Task: estimate the r²SCAN+rVV10 result for LiZrAu2 [No. 225] (P = 2 GPa).
Answer: N(E) within ~0.2 eV of EF 0.633 states/eV per atom and average vF 5.343 10⁵ m/s

Q: What does WC give for L12 PtNi3 [Pm-3m] (remark: doubtful)?
A: The N(E) within ~0.2 eV of EF is 1.602 states/eV per atom and the average vF is 2.394 10⁵ m/s.

Task: estimate the r²SCAN result for SnMoTe4 [No. 10].
Answer: N(E) within ~0.2 eV of EF 0.595 states/eV per atom

Q: What does PBE+D4 give for Lu6ZnInC2 [P4/mmm] (+1.5% shear strain between [001] and [110])?
A: The N(E) within ~0.2 eV of EF is 0.679 states/eV per atom.